Simulation summary

- BaZnIn4 (space group P2_1/m), Rb on the Ba site (RbBa), 1 in 4: HSE06 energy of substitution 1.60 eV
- Pd2Ni3 (space group R-3m), (10-11) surface plane, 9.0 Å film: r²SCAN workfunction 4.65 eV
- Zr2Ti2C3 (space group C2/m), (010) surface plane, 4.8 Å film: HSE06 (remark: doubtful: it includes the strain energy of another functional's geometry) surface energy γ 3.15 J/m2
- BaCaF2 (space group R-3m): SevenNet-l3i5+D3(BJ) (machine-learned potential) C44 15.14 GPa, ν_VRH 0.411, polycrystalline longitudinal sound velocity 3.458 km/s, isotropic aggregate V_S 1.346 km/s, elastic Debye temperature θ_D 155.0 K
- LaIrAuGa2 (space group P4/nmm), (100) surface plane, 4.3 Å film: vdW-DF-C09 workfunction 3.08 eV
- MnFe2Pt2Ni5 (space group P4/mmm): AM05 density of states within about 0.4 eV of the Fermi energy 1.294 states/eV per atom, spin polarisation of the electronic states near the Fermi level -25.79 %, highest spin moment of any atom 3.125 μ_B
- LiScIrSb (space group F-43m): vdW-DF-C09 m_e* 0.47 m0
- ScHfZrTi5 (space group Amm2): MACE-MPA-0 (machine-learned potential) Voigt–Reuss–Hill shear modulus 37.02 GPa, aggregate Young's modulus Y (VRH) 99.37 GPa, ω_max(Γ) of the simulation cell 194.2 cm-1, ΔH_mix relative to ScHfZr6 (Amm2) and ScHfTi6 (Amm2) 7.263 meV atom⁻¹, ν_VRH 0.342, polycrystalline longitudinal sound velocity 5.080 km/s
- MgTi4InC2 (space group P-6m2), neutral Ti-on-In antisite (TiIn), 32-atom cell: BLYP density of states within about 0.4 eV of the Fermi energy 0.761 states/eV per atom
- Si2GeO6 (space group C2): rigid-ion Morse (force field) volume 13.7 Å^3/atom
- Rb2CdZn2O4 (space group C2/m), (110) surface plane, 13.1 Å film: HSE06 (remark: doubtful: the cells may differ in a second way, such as a distortion that only some of them made, so their differences needn't come from the stated change) calculated direct band gap 2.971 eV
- Mg6InSn (space group P4/mmm): HSE03 (remark: doubtful) density of states within about 0.4 eV of the Fermi energy 0.400 states/eV per atom
- NbV4B6 (space group Cmmm), Fe on the vanadium site (Fe_V) (site 2 of 2), 1 in 16: HSE06 (remark: doubtful: it includes the strain energy of another functional's geometry) energy of substitution 2.08 eV
- CaAg4P2 (space group P42/mnm), (001) surface, 8.2 Å film: HSE06 density of states within about 0.2 eV of the Fermi energy 0.247 states/eV per atom
- PtAg (space group Pmmn), (010) surface, 7.1 Å film: GGA-PBEsol avg. NN distance r_NN 2.721 Å, distance between the top and bottom atomic planes of the slab 4.949 Å, shortest interatomic distance 2.663 Å
- MgZn5S5Te (space group P3m1), neutral Zn vacancy (site 2 of 5), 48-atom cell, from the pure elements: r²SCAN (remark: doubtful) E_f 3.14 eV
- CuAg3Al3 (space group R3): GGA-PBEsol bulk modulus 111 GPa
- SbAt3 (space group R-3): LDA ΔE_f -0.39 eV per atom
- Hf4CN3 (space group P-3m1), (11-20) surface plane, 7.9 Å film: HSE06 (remark: doubtful: it includes the strain energy of another functional's geometry) surface energy γ 2.94 J/m2
- Zn2CdHgAs8 (space group C222): WC (remark: doubtful: it includes the strain energy of another functional's geometry) ΔH_mix relative to ZnCdAs4 (F222) and ZnHgAs4 (F222) 0.717 meV atom⁻¹
- FeWO4Cl (space group P4/nmm), neutral W vacancy, 28-atom cell: r2SCAN+rVV10 (remark: not the ground state) total magnetization of the cell 14 μ_B
- SrCaSi (space group F-43m), (110) surface plane, 7.8 Å film: HSE06 valence band maximum below the vacuum level 3.37 eV
- NiCu2Zn3 (space group P-3m1), Ag on the Cu site (AgCu) (site 3 of 3), 1 in 12: r²SCAN cell parameter a 4.124 Å, cell parameter along the c axis 10.03 Å, average nearest-neighbor distance at the 8-coordinate dopant site 2.610 Å, atomic volume change ΔΩ/Ω_0 1.444 %
- Cs2BaI4 (space group C2/m), (001) surface, 9.3 Å film: HSE06 valence band maximum below the vacuum level 6.10 eV